cubic GaAs (No. 216), Ga-site Ge at a perfect 60° dislocation with Ga core, Burgers vector 1/2⟨110⟩, line along ⟨110⟩, glide plane (111), core structure: glide set, with a 5/7 ring and a single period, one defect per 16.0 Å of line; r2SCAN meta-GGA (remark: this method missed its lab check in Si; includes the potential of a charged line, which depends on the cell); binding energy to the dislocation (positive = attractive) at a Fermi level 0.16 eV above the VBM 0.28 eV; binding energy to the dislocation (positive = attractive) at a Fermi level 0.72 eV above the VBM 1.18 eV
cubic Si (No. 227), interstitial arsenic atom at a pure-edge Lomer dislocation, Burgers vector 1/2⟨110⟩, line along ⟨110⟩, glide plane (001), core structure: 5/7 ring, one defect per 15.4 Å of line; HSE06 on r²SCAN geometries (remark: the same calculation in r2SCAN missed its lab check; the crystal between the cell's cores is strongly sheared); binding energy to the dislocation (positive = attractive) at a Fermi level 0.23 eV above the VBM 2.60 eV; binding energy to the dislocation (positive = attractive) at a Fermi level 0.93 eV above the VBM 3.33 eV
cubic Ge (No. 227), palladium on the germanium site at the undissociated screw dislocation, Burgers vector 1/2⟨110⟩, line along ⟨110⟩, core structure: glide set, reconstructed with a double period, one defect per 16.1 Å of line; HSE06 on r²SCAN geometries (remark: the same calculation in r2SCAN missed its lab check in Si; an electronic state is unsure); binding energy to the dislocation (positive = attractive) at a Fermi level 0.17 eV above the VBM 1.56 eV; binding energy to the dislocation (positive = attractive) at a Fermi level 0.42 eV above the VBM 1.56 eV
cubic SiC (No. 216), P_Si at the Si core of the 90° Shockley partial dislocation, Burgers vector 1/6⟨112⟩, line along ⟨110⟩, glide plane (111), core structure: glide set, with the double-period reconstruction, one defect per 12.3 Å of line; HSE06 on r²SCAN geometries (remark: the same calculation in r2SCAN missed its lab check in Si); dislocation binding energy of the defect with charge +1, positive if attractive 0.68 eV